Q: What does PBEsol give for the (110) surface of Pt2Au [I4/mmm] (9.9 Å film)?
A: The density of states within about 0.2 eV of the Fermi level is 1.373 states/eV per atom.

Task: estimate the BEEF-vdW result for the (10-10) surface of hexagonal ZrTi5 [P-62m, no. 189] (t_film = 8.9 Å).
Answer: density of states within about 0.2 eV of the Fermi level 1.530 states/eV per atom

Task: estimate the r2SCAN+SOC result for cubic Rb2WBr6 [Fm-3m, no. 225].
Answer: density of states within about 0.2 eV of the Fermi level 0.972 states/eV per atom

Task: estimate the N12 result for the (100) surface of tetragonal Mg2LaPt2 [I4/mmm, no. 139] (t_film = 10.2 Å) (remark: doubtful).
Answer: density of states within about 0.2 eV of the Fermi level 0.408 states/eV per atom